{"compound": "calcium ferrite (CaFe2O4)", "method": "r²SCAN+U", "electron effective mass for density of states calculations [m_e]": 5.5, "300 K effective density of conduction-band states NC [cm⁻³]": 3.2e+20, "energy offset of the next same-spin conduction band [eV]": 0.00, "energy offset to the CBM of the other spin channel [eV]": 0.12, "effective mass of a hole (m*h) [m_e]": 1.8, "valence-band density-of-states effective mass [m_e]": 3.0}
{"compound": "rhombohedral Ba2GaNbO6", "space_group": "R-3m, rhombohedral", "method": "r2SCAN meta-GGA", "electron effective mass for density of states calculations [m_e]": 1.9, "300 K effective density of conduction-band states NC [cm⁻³]": 6.8e+19, "splitting between the lowest and second-lowest conduction bands [eV]": 0.19, "effective mass of a hole (m*h) [m_e]": 3.4, "valence-band density-of-states effective mass [m_e]": 2.9, "valence band effective density of states Nv at 300 K [cm⁻³]": 1.3e+20}
{"compound": "rhombohedral PdTiF6", "space_group": "R-3, rhombohedral", "method": "r2SCAN meta-GGA", "electron effective mass for density of states calculations [m_e]": 16, "300 K effective density of conduction-band states NC [cm⁻³]": 1.6e+21, "energy offset of the next same-spin conduction band [eV]": 0.01, "effective mass of a hole (m*h) [m_e]": 8.8, "valence-band density-of-states effective mass [m_e]": 11, "valence band effective density of states Nv at 300 K [cm⁻³]": 9.1e+20}
{"compound": "Li2PtS2", "space_group": "Immm", "method": "r2SCAN meta-GGA", "electron effective mass for density of states calculations [m_e]": 1.3, "300 K effective density of conduction-band states NC [cm⁻³]": 3.6e+19, "splitting between the lowest and second-lowest conduction bands [eV]": 2.34, "effective mass of a hole (m*h) [m_e]": 0.95, "valence-band density-of-states effective mass [m_e]": 0.96, "valence band effective density of states Nv at 300 K [cm⁻³]": 2.3e+19}
{"compound": "orthorhombic CsIn3O5", "space_group": "Pnma, orthorhombic", "method": "r2SCAN meta-GGA", "electron effective mass for density of states calculations [m_e]": 0.28, "300 K effective density of conduction-band states NC [cm⁻³]": 3.8e+18, "splitting between the lowest and second-lowest conduction bands [eV]": 0.80, "effective mass of a hole (m*h) [m_e]": 9.0, "valence-band density-of-states effective mass [m_e]": 9.1, "valence band effective density of states Nv at 300 K [cm⁻³]": 6.8e+20}
{"compound": "AgFeF4", "space_group": "Cmcm", "method": "r²SCAN+U", "electron effective mass for density of states calculations [m_e]": 37, "300 K effective density of conduction-band states NC [cm⁻³]": 5.6e+21, "energy offset of the next same-spin conduction band [eV]": 0.00, "effective mass of a hole (m*h) [m_e]": 8.2, "valence-band density-of-states effective mass [m_e]": 7.7, "valence band effective density of states Nv at 300 K [cm⁻³]": 5.4e+20}
{"compound": "monoclinic Na2Cr2O7·2H2O", "space_group": "P2_1, monoclinic", "method": "r2SCAN meta-GGA", "electron effective mass for density of states calculations [m_e]": 16, "300 K effective density of conduction-band states NC [cm⁻³]": 1.5e+21, "splitting between the lowest and second-lowest conduction bands [eV]": 0.00, "valence-band density-of-states effective mass [m_e]": 27, "valence band effective density of states Nv at 300 K [cm⁻³]": 3.6e+21, "valence-band separation Ev1 − Ev2 [eV]": 0.00}
{"compound": "monoclinic NaNiF4", "space_group": "P2_1/c, monoclinic", "method": "r²SCAN+U", "electron effective mass for density of states calculations [m_e]": 15, "300 K effective density of conduction-band states NC [cm⁻³]": 1.4e+21, "energy offset of the next same-spin conduction band [eV]": 0.00, "energy offset to the CBM of the other spin channel [eV]": 1.38, "effective mass of a hole (m*h) [m_e]": 4.9, "valence-band density-of-states effective mass [m_e]": 4.8}